Al$_2$ZnBaS$_5$ [P2$_1$]
functional: r²SCAN
E$_f$: -1.51 eV per atom

WZn$_2$O$_5$ [I4$_1$/amd]
functional: r²SCAN
E$_f$: -1.82 eV per atom

Hf2CuSi3 [P-4m2]
functional: r²SCAN
E$_f$: -0.40 eV per atom

ScAg$_3$O$_3$ [P$\bar{1}$]
functional: r²SCAN
E$_f$: -1.47 eV per atom

CuPdVP$_2$ [Pmn2$_1$]
functional: r2SCAN+rVV10
E$_f$: -0.52 eV per atom

CuMn$_2$Ti$_3$O [Fd$\bar{3}$m]
functional: r²SCAN
E$_f$: -0.89 eV per atom

Al$_6$Fe$_3$MoSi$_2$ [C222], without spin polarization
functional: r²SCAN
E$_f$: -0.23 eV per atom

CuLa$_2$SrO$_5$ [C2/m]
functional: r²SCAN
E$_f$: -2.80 eV per atom